| Compound | Symmetry | System | Method | Result | measured |
|---|---|---|---|---|---|
| GeSi3O8 | Cmmm | +2.25% shear strain between [010] and [001] | HSE06@PBE | calculated band gap 5.92 eV | - |
| TaWMo3P5 | P3m1 | - | PET-MAD-S 1.6 (machine-learned potential) | volume 14.7 Å³/atom | - |
| Mg4TbNi | P-62m | - | GGA-PBE | formation energy -0.14 eV/atom | - |
| NiFe | R-3m | - | GGA-PBEsol | density of states within about 0.2 eV of the Fermi level 0.896 states/eV per atom; mean Fermi velocity 3.531 10⁵ m/s; spin polarisation near the Fermi level -46.50 %; largest spin moment on one atom 2.429 μB | Fe0.5Ni0.5 (alloy, Fm-3m): ordered moment 2.6 μB (for Fe, neutron diffraction and magnetometry) |